DFT results

r2SCAN gives Sc2NiPt (P4/mmm) an imaginary part of the interband dielectric function at 3 eV of 6.7 and an imaginary part of the interband dielectric function at 5 eV of 12. r2SCAN gives Fe2HfSb (Fm-3m) an imaginary part of the interband dielectric function at 3 eV of 21 and an imaginary part of the interband dielectric function at 5 eV of 12.